Computed values

At the HSE level, the S_O–S_O complex in wurtzite ZnO in P63mc (charge +1, spin 1/2, about Cs symmetry, nucleus: Zn with 3 O at 1.94 to 1.95 Å and 1 S at 2.28 Å, 2.28 Å from the atom with the most spin, mean of 2 alike) (remark: this charge is never the stable one) shows a CQ(⁶⁷Zn) of 16.2 MHz, a quadrupole asymmetry parameter of 0.11, a Voronoi atomic spin population ρ of 0.002 electrons, a s-orbital spin population in the atom's PAW sphere of -0.002 electrons, a p-projected spin magnetization within the atom's PAW sphere of -0.002 electrons and an atomic d spin population ρd (PAW sphere) of 0.005 electrons.
At the PBEsol on HSE06 geometries level, the W_In–Mg_Zn complex in monoclinic InGaZnO4 in P2/m (Ga and Zn ordered in rows, charge +2, spin 1/2, on the In site with 6 O at a mean 2.19 Å, about C1 symmetry, nucleus: Zn with 4 O at 1.96 to 2.06 Å, 3.57 Å from the atom with the most spin) (remark: sensitive to the k-mesh) shows a CQ(⁶⁷Zn) of 9.26 MHz and a Voronoi atomic spin population ρ of 0.002 electrons.